Calculations on BaSrCaBr6 (P312) with optB88-vdW yield a crystal density of 3.63 g/cm^3.
With r2SCAN+rVV10, we obtain for VO(PO4) (P-1) a heat of formation of -2.5 eV per atom. In the lab, VO(PO4) (phase not stated) shows a formation enthalpy of -1658.5 kJ/mol (298 K).
Calculations on K2TlInTe4 (I-4) with HSE06 hybrid DFT yield a theoretical bandgap energy of 1.6 eV.
Calculations on Ba2LaTaO6 (Cmc21) with r2SCAN meta-GGA yield a crystal density of 5.99 g/cm^3, an energy relative to competing phases of 100 meV/atom and a cohesive energy of 6.58 eV per atom.
Calculations on NbBeAlH8 (P-42m) with HSE06 hybrid DFT yield a theoretical bandgap energy of 0.0 eV.
With r2SCAN meta-GGA, we obtain for CoFeVO4 (Cm) a crystal density of 5.23 g/cm^3 and a cohesive energy of 5.53 eV per atom.
Calculations on La4CNTeCl3 (R3m) with r2SCAN+D4 yield a crystal density of 4.97 g/cm^3 and an energy relative to competing phases of 334 meV/atom.
With the RPA on the volume (on PBEsol's orbitals), we obtain for Be2PdS3 (P42/mmc) an equilibrium volume V0 within the random phase approximation (RPA) of 15.69 Å^3/atom.